Computed values

GGA-PBE predicts that Pr2MgGe2 [P4/mbm] has a ρ of 5.95 g/cc, an E_hull (compound itself excluded from the hull) of -27 meV atom⁻¹ and a density of states at the Fermi level of 0.40 per eV per atom.